First-principles data

Formula	System	Method	Remark	Nearest-neighbor distance from the molecule's Mo to surface W [Å]
bare W(110) surface	tricarbonyl(cycloheptatriene)molybdenum adsorbed on a full inhibitor layer of (dimethylamino)trimethylsilane (bound by SiMe3(NMe2) → SiC5H14N* + ½ H2; 2.0 per nm²), less one molecule per cell,, 1.48 nm² periodic slab model	r2SCAN+rVV10	the adsorbed molecule has taken so much charge that it has all but reacted	2.73